Calculated properties

| Compound | Case | Method | Remark | Position of the reacted slab's lowest empty electronic state relative to E_vac after release of any product gas [eV] |
|---|---|---|---|---|
| Si(100)-(2×1), with one H on each dimer atom | reaction Si-H* + BEt3 → Si-BEt2* + C2H6 (ligand exchange on a hydrogen-ended surface), 1.18 nm² cell | HSE06-D3(BJ)//r²SCAN+rVV10 | its k-points omit Γ, so the gap may be too wide | -3.09 |
| (101) surface of α-cristobalite SiO2 with 4.9 Q³ silanols per nm² | reaction Si-O-H* + InMe3 → Si-O-InMe2* + CH4 (next cycle's ligand exchange; following O-H* + SiCl4 → O-SiCl3* + HCl and then O-SiCl3* + H2O → O-SiCl2(OH)* + HCl and then O-SiCl2(OH)* + H2O → O-SiCl(OH)2* + HCl and then O-SiCl(OH)2* + H2O → O-Si(OH)3* + HCl; the grafted Si is bonded to one O of the surface), 1.63 nm² supercell | HSE06-D3(BJ)//r²SCAN+rVV10 | - | -1.54 |